r2SCAN+rVV10 gives CsAgBr2 (space group Cmcm) a bulk over shear modulus of 2.72, a longitudinal sound speed of 2.57 km/s, a transverse sound speed of 1.28 km/s, a mean sound speed of 1.44 km/s, a Debye temperature of 133 K and a minimum lattice thermal conductivity of 0.28 W/(m K).